1. Cd2C3 (C2/m): LAK volume 15.8 Å3/atom
2. Sr2AgHgBi2 (P3m1), 1 + 1 superlattice: DFT-r2SCAN (remark: doubtful: it relaxed to a cell whose proportions differ from the given one's by over 8%) volume 31.7 Å3/atom